Computed values

| Formula | Case | Theory | Remark | Result |
|---|---|---|---|---|
| vitreous Al2SiO5 | reaction Si-O + HCl → Si-Cl + H-O of one molecule with one Si-O bond, at one 1.61 Å bond picked as typical, with the attacked Si bonded to 4 O, and the leaving O to 2 Si at an angle of 144° to the bond | r2SCAN+rVV10 | a learned potential made the glass; other bonds change too; rough, as the saddle's unstable mode wasn't resolved; includes a lasting rearrangement of the glass | zero-point correction to the transition-state energy (relative to the free gas and the empty glass) 0.13 eV |
| monoclinic HfO2 | Lu–In defect pair (Lu_Hf–In_Hf), net spin 0 μB at charge 0 and 1 μB at charge -1 | r2SCAN | one charge is never the lowest (negative U); from an extrapolated curve; such values missed their lab check | relaxation energy (charge 0, from the geometry of charge -1) 2.79 eV |
| Hf(NMe2)4 adsorbed on hydroxylated monoclinic ZrO2(001), with 7.5 bridging OH per nm² | coverage 0.93 per nm², intact | RPBE-D3//r2SCAN+rVV10 | not checked against measurements; at best metastable, as a reacted form is lower in r2SCAN+rVV10 | adsorption energy (negative if bound) -1.55 eV |
| Pd_4 on bare CoSi2(111) terminated by a Si-Co-Si trilayer | lowest form found, unreacted with the surface | RPBE | the same calculation in r2SCAN+rVV10 missed its lab check; this method wrongly makes the bulk metal magnetic | energy per atom relative to the bulk metal -0.68 eV |